First-principles data

compound  functional  W_sep [J/m2]  shortest nearest-neighbour distance across the interface [Å]  interface dipole Δ [eV]
Fm-3m CaSe(100) on P-3m1 SrZn2P2(0001)  r²SCAN+rVV10  0.566  2.67  -0.927
tetragonal AgAlTe₂(110) covered by trigonal La₂O₃(011̄1)  r²SCAN+rVV10  1.00  1.74  -1.80